Computed values

scalar-relativistic MP2 gives an isolated pair of neutral Sr and Rh atoms (lowest electronic state found, head-on collision, by centre-of-mass energy) (remark: not checked against measurements; far from CCSD(T), as second order isn't enough) a closest-approach distance at 10 eV of 1.533 Å.
scalar-relativistic LDA predicts that an isolated pair of neutral Mn and Xe atoms (lowest electronic state found, head-on collision, by centre-of-mass energy) (remark: not checked against measurements) has a closest-approach distance at 1 eV of 2.293 Å, a closest-approach distance at 3 eV of 2.014 Å, a closest-approach distance at 10 eV of 1.695 Å, a closest-approach distance at 30 eV of 1.417 Å, a closest-approach distance at 100 eV of 1.117 Å and a closest-approach distance at 300 eV of 0.867 Å.
scalar-relativistic MP2 gives the Re–Pb pair (neutral atoms, isolated) (lowest state identified, atoms colliding head-on, vs. initial relative kinetic energy) (remark: not checked against measurements; lacks spin-orbit coupling, which matters here; less sure, as one determinant describes the pair poorly) a closest-approach distance at 30 eV of 1.591 Å.
scalar-relativistic CCSD(T) predicts that the Mg–Cd pair (neutral atoms, isolated) (lowest state identified, atoms colliding head-on, vs. initial relative kinetic energy) (remark: not checked against measurements) has a closest-approach distance at 1 eV of 2.379 Å, a closest-approach distance at 3 eV of 2.018 Å, a closest-approach distance at 10 eV of 1.619 Å, a closest-approach distance at 30 eV of 1.297 Å, a closest-approach distance at 100 eV of 1.008 Å and a closest-approach distance at 300 eV of 0.757 Å.
scalar-relativistic MP2 gives the Cu–Nb pair (neutral atoms, isolated) (lowest state identified, atoms colliding head-on, vs. initial relative kinetic energy) (remark: not checked against measurements) a closest-approach distance at 1 eV of 1.852 Å, a closest-approach distance at 3 eV of 1.720 Å, a closest-approach distance at 300 eV of 0.810 Å, a closest-approach distance at 1000 eV of 0.605 Å and a closest-approach distance at 3000 eV of 0.4259 Å.
scalar-relativistic LDA gives an isolated pair of neutral Se and Y atoms (lowest electronic state found, head-on collision, by centre-of-mass energy) (remark: not checked against measurements) a closest-approach distance at 1 eV of 1.797 Å, a closest-approach distance at 3 eV of 1.744 Å, a closest-approach distance at 10 eV of 1.614 Å, a closest-approach distance at 30 eV of 1.407 Å, a closest-approach distance at 100 eV of 1.121 Å and a closest-approach distance at 300 eV of 0.860 Å.
scalar-relativistic CCSD(T) predicts that the Mo–Ba pair (neutral atoms, isolated) (lowest state identified, atoms colliding head-on, vs. initial relative kinetic energy) (remark: not checked against measurements) has a closest-approach distance at 10 eV of 1.755 Å, a closest-approach distance at 30 eV of 1.524 Å, a closest-approach distance at 100 eV of 1.243 Å, a closest-approach distance at 300 eV of 0.978 Å, a closest-approach distance at 1000 eV of 0.714 Å and a closest-approach distance at 3000 eV of 0.514 Å.
scalar-relativistic MP2 gives the Li–Lu pair (neutral atoms, isolated) (lowest state identified, atoms colliding head-on, vs. initial relative kinetic energy) (remark: not checked against measurements) a closest-approach distance at 1 eV of 2.089 Å, a closest-approach distance at 3 eV of 1.689 Å, a closest-approach distance at 10 eV of 1.303 Å, a closest-approach distance at 30 eV of 1.019 Å, a closest-approach distance at 100 eV of 0.737 Å and a closest-approach distance at 300 eV of 0.525 Å.
scalar-relativistic r2SCAN predicts that an isolated pair of neutral Si and Pt atoms (lowest electronic state found, head-on collision, by centre-of-mass energy) (remark: not checked against measurements) has a closest-approach distance at 1000 eV of 0.574 Å and a closest-approach distance at 3000 eV of 0.402 Å.
scalar-relativistic MP2 gives an isolated pair of neutral Cl and Ni atoms (lowest electronic state found, head-on collision, by centre-of-mass energy) (remark: not checked against measurements) a closest-approach distance at 1 eV of 1.513 Å, a closest-approach distance at 3 eV of 1.453 Å, a closest-approach distance at 10 eV of 1.315 Å, a closest-approach distance at 30 eV of 1.123 Å, a closest-approach distance at 100 eV of 0.882 Å and a closest-approach distance at 300 eV of 0.686 Å.
scalar-relativistic ωB97M-V predicts that an isolated pair of neutral Ge and Zr atoms (lowest electronic state found, head-on collision, by centre-of-mass energy) (remark: not checked against measurements) has a closest-approach distance at 1 eV of 1.884 Å, a closest-approach distance at 3 eV of 1.792 Å, a closest-approach distance at 10 eV of 1.608 Å, a closest-approach distance at 30 eV of 1.377 Å, a closest-approach distance at 100 eV of 1.095 Å and a closest-approach distance at 300 eV of 0.842 Å.
scalar-relativistic LDA predicts that an isolated pair of neutral Mn and Y atoms (lowest electronic state found, head-on collision, by centre-of-mass energy) (remark: not checked against measurements) has a closest-approach distance at 1000 eV of 0.581 Å and a closest-approach distance at 3000 eV of 0.4021 Å.
scalar-relativistic PBE0 gives the N–Ag pair (neutral atoms, isolated) (lowest state identified, atoms colliding head-on, vs. initial relative kinetic energy) (remark: not checked against measurements) a closest-approach distance at 1000 eV of 0.4355 Å and a closest-approach distance at 3000 eV of 0.2812 Å.
scalar-relativistic r2SCAN gives the N–Sc pair (neutral atoms, isolated) (lowest state identified, atoms colliding head-on, vs. initial relative kinetic energy) (remark: not checked against measurements) a closest-approach distance at 3000 eV of 0.2089 Å.
scalar-relativistic MP2 predicts that an isolated pair of neutral He and Ga atoms (lowest electronic state found, head-on collision, by centre-of-mass energy) (remark: not checked against measurements) has a closest-approach distance at 1 eV of 1.744 Å, a closest-approach distance at 3 eV of 1.388 Å, a closest-approach distance at 10 eV of 1.062 Å, a closest-approach distance at 30 eV of 0.816 Å, a closest-approach distance at 100 eV of 0.569 Å and a closest-approach distance at 300 eV of 0.3749 Å.
scalar-relativistic r2SCAN gives an isolated pair of neutral P and Sn atoms (lowest electronic state found, head-on collision, by centre-of-mass energy) (remark: not checked against measurements) a closest-approach distance at 1 eV of 1.786 Å, a closest-approach distance at 3 eV of 1.710 Å, a closest-approach distance at 10 eV of 1.550 Å, a closest-approach distance at 30 eV of 1.326 Å, a closest-approach distance at 100 eV of 1.037 Å and a closest-approach distance at 300 eV of 0.800 Å.
scalar-relativistic r2SCAN predicts that an isolated pair of neutral Ge and Cs atoms (lowest electronic state found, head-on collision, by centre-of-mass energy) (remark: not checked against measurements) has a closest-approach distance at 1 eV of 2.282 Å, a closest-approach distance at 3 eV of 2.077 Å, a closest-approach distance at 10 eV of 1.793 Å, a closest-approach distance at 30 eV of 1.505 Å, a closest-approach distance at 100 eV of 1.180 Å and a closest-approach distance at 300 eV of 0.912 Å.
scalar-relativistic CCSD(T) predicts that an isolated pair of neutral Sr and Tl atoms (lowest electronic state found, head-on collision, by centre-of-mass energy) (remark: not checked against measurements; lacks spin-orbit coupling, which matters here) has a closest-approach distance at 1 eV of 2.595 Å, a closest-approach distance at 3 eV of 2.282 Å, a closest-approach distance at 10 eV of 1.920 Å, a closest-approach distance at 30 eV of 1.587 Å and a closest-approach distance at 100 eV of 1.249 Å.
scalar-relativistic MP2 gives the Be–Fe pair (neutral atoms, isolated) (lowest state identified, atoms colliding head-on, vs. initial relative kinetic energy) (remark: not checked against measurements; less sure, as one determinant describes the pair poorly; far from CCSD(T), as second order isn't enough) a closest-approach distance at 1 eV of 1.479 Å.
scalar-relativistic CCSD(T) gives the Zr–Au pair (neutral atoms, isolated) (lowest state identified, atoms colliding head-on, vs. initial relative kinetic energy) (remark: not checked against measurements) a closest-approach distance at 1 eV of 1.969 Å, a closest-approach distance at 3 eV of 1.880 Å, a closest-approach distance at 10 eV of 1.698 Å, a closest-approach distance at 30 eV of 1.469 Å, a closest-approach distance at 100 eV of 1.201 Å and a closest-approach distance at 300 eV of 0.965 Å.
scalar-relativistic PBE0 gives an isolated pair of neutral N and Kr atoms (lowest electronic state found, head-on collision, by centre-of-mass energy) (remark: not checked against measurements) a closest-approach distance at 1 eV of 2.212 Å, a closest-approach distance at 3 eV of 1.721 Å, a closest-approach distance at 10 eV of 1.317 Å, a closest-approach distance at 30 eV of 1.081 Å, a closest-approach distance at 100 eV of 0.841 Å and a closest-approach distance at 300 eV of 0.615 Å.
scalar-relativistic r2SCAN gives the Ne–W pair (neutral atoms, isolated) (lowest state identified, atoms colliding head-on, vs. initial relative kinetic energy) (remark: not checked against measurements) a closest-approach distance at 1000 eV of 0.512 Å and a closest-approach distance at 3000 eV of 0.3506 Å.
scalar-relativistic Hartree-Fock gives the I–Hg pair (neutral atoms, isolated) (lowest state identified, atoms colliding head-on, vs. initial relative kinetic energy) (remark: not checked against measurements) a closest-approach distance at 1000 eV of 0.783 Å and a closest-approach distance at 3000 eV of 0.574 Å.
scalar-relativistic MP2 gives the C–Cl pair (neutral atoms, isolated) (lowest state identified, atoms colliding head-on, vs. initial relative kinetic energy) (remark: not checked against measurements) a closest-approach distance at 1 eV of 1.229 Å, a closest-approach distance at 3 eV of 1.184 Å, a closest-approach distance at 10 eV of 1.082 Å, a closest-approach distance at 30 eV of 0.935 Å, a closest-approach distance at 100 eV of 0.727 Å and a closest-approach distance at 300 eV of 0.4949 Å.
scalar-relativistic LDA gives the P–Se pair (neutral atoms, isolated) (lowest state identified, atoms colliding head-on, vs. initial relative kinetic energy) (remark: not checked against measurements) a closest-approach distance at 1000 eV of 0.504 Å and a closest-approach distance at 3000 eV of 0.3316 Å.
scalar-relativistic LDA gives the V–Zn pair (neutral atoms, isolated) (lowest state identified, atoms colliding head-on, vs. initial relative kinetic energy) (remark: not checked against measurements) a closest-approach distance at 1 eV of 1.898 Å, a closest-approach distance at 3 eV of 1.730 Å, a closest-approach distance at 10 eV of 1.479 Å, a closest-approach distance at 30 eV of 1.227 Å, a closest-approach distance at 100 eV of 0.962 Å and a closest-approach distance at 300 eV of 0.729 Å.
scalar-relativistic Hartree-Fock predicts that the Os–Os pair (neutral atoms, isolated) (lowest state identified, atoms colliding head-on, vs. initial relative kinetic energy) (remark: not checked against measurements; lacks spin-orbit coupling, which matters here) has a closest-approach distance at 3 eV of 1.989 Å, a closest-approach distance at 10 eV of 1.701 Å, a closest-approach distance at 30 eV of 1.459 Å and a closest-approach distance at 100 eV of 1.217 Å.
scalar-relativistic LDA predicts that an isolated pair of neutral Zn and Hg atoms (lowest electronic state found, head-on collision, by centre-of-mass energy) (remark: not checked against measurements) has a closest-approach distance at 1000 eV of 0.670 Å and a closest-approach distance at 3000 eV of 0.4946 Å.
scalar-relativistic PBE0 predicts that the N–Cd pair (neutral atoms, isolated) (lowest state identified, atoms colliding head-on, vs. initial relative kinetic energy) (remark: not checked against measurements) has a closest-approach distance at 1 eV of 1.803 Å, a closest-approach distance at 3 eV of 1.602 Å, a closest-approach distance at 10 eV of 1.357 Å, a closest-approach distance at 30 eV of 1.118 Å, a closest-approach distance at 100 eV of 0.855 Å and a closest-approach distance at 300 eV of 0.644 Å.
scalar-relativistic PBE0 gives the Cu–Br pair (neutral atoms, isolated) (lowest state identified, atoms colliding head-on, vs. initial relative kinetic energy) (remark: not checked against measurements) a closest-approach distance at 1000 eV of 0.581 Å and a closest-approach distance at 3000 eV of 0.4041 Å.
scalar-relativistic ωB97M-V predicts that the Y–Bi pair (neutral atoms, isolated) (lowest state identified, atoms colliding head-on, vs. initial relative kinetic energy) (remark: not checked against measurements) has a closest-approach distance at 300 eV of 0.999 Å, a closest-approach distance at 1000 eV of 0.742 Å and a closest-approach distance at 3000 eV of 0.537 Å.
scalar-relativistic PBE0 gives the Li–N pair (neutral atoms, isolated) (lowest state identified, atoms colliding head-on, vs. initial relative kinetic energy) (remark: not checked against measurements) a closest-approach distance at 1 eV of 1.253 Å, a closest-approach distance at 3 eV of 1.152 Å, a closest-approach distance at 10 eV of 0.906 Å, a closest-approach distance at 30 eV of 0.635 Å, a closest-approach distance at 100 eV of 0.4207 Å and a closest-approach distance at 300 eV of 0.2741 Å.